DFT results

| crystal | system | theory | remark | vacuum-level shift ΔE_vac from the unmodified surface, with the slab-interior potential as reference [eV] |
|---|---|---|---|---|
| Si(111), with one OH on each top Si atom, after replacing 2.6 OH per nm² by Cl | 1.15 nm² cell | r2SCAN+rVV10 | this method missed its lab check on level shifts | 0.67 |
| β-Si3N4(0001) with 6.0 OH per nm² and 6.0 NH per nm², after exchanging 2.0 OH per nm² for Br | 1.50 nm² cell | HSE06//r2SCAN+rVV10 | the starting surface has a lower form | -0.12 |
| rearranged form of fluorinated α-Al2O3(1-102), with terminal F and bridging F, after adsorbing 6.6 HF per nm² | 1.22 nm² cell | RPBE//r2SCAN+rVV10 | a rebuilt layer, which a real surface needn't reach | -0.48 |
| GaN(0001), with NH2 on three in four of the top Ga atoms and NH3 on the rest, after adsorbing 3.8 HCl per nm² | 1.05 nm² cell | r2SCAN+rVV10 | a rebuilt layer, which a real surface needn't reach; the polar slab has an unscreened field | 1.35 |